Calculated properties

- ordered Mg0.75Cd0.25O (No. 221), ε_biax = -1.5% in the (111) plane, all other strains zero: PBE electron effective mass 0.26 m_0
- Mg2SnGeO6 (R3): PBE electron effective mass 0.27 m_0